DFT results

[optB86b-vdW] YRhPdZn in F-43m, #216, (1 1 0) surface plane, 11.4-Å-thick slab (remark: doubtful: it includes the strain energy of another functional's geometry): surface energy per unit area = 1.35 J m-2
[optB88-vdW] Hf3GeN2 in P6_3/mmc, #194: DOS within ~0.4 eV of EF = 0.312 states/eV per atom
[LDA] Mg6Si2N in Fm-3m, #225, (1 1 1) surface plane, 14.6-Å-thick slab (remark: doubtful: it includes the strain energy of another functional's geometry): surface energy per unit area = 0.84 J m-2
[GGA-PBEsol] Fr2PtI6, (111) film, about 13 Å thick (on the ordered crystal's own axes), with Rb for the outermost Fr: CBM depth below vacuum = 4.80 eV
[LDA] Ti3Pd5 in P4/mmm, #123, Hf-for-Pd substitution (Hf_Pd) (next to 9 Pd and 5 Ti), 1 out of 20 (remark: doubtful: it includes the strain energy of another functional's geometry): ΔE_sub = 1.54 eV
[r²SCAN] SrMg2PtIn in I4mm, #107, (1 0 0) surface plane, 10.9-Å-thick slab: workfunction = 3.24 eV
[OFR2] HfAgZn14 in Amm2, #38, neutral missing Zn atom (v_Zn) (next to 1 Ag, 1 Hf and 12 Zn), 32 atoms per supercell: DOS within ~0.4 eV of EF = 0.316 states/eV per atom
[r²SCAN] LaRuGe3 in I4mm, #107, (1 0 0) surface plane, 6.6-Å-thick slab: surface energy per unit area = 1.17 J m-2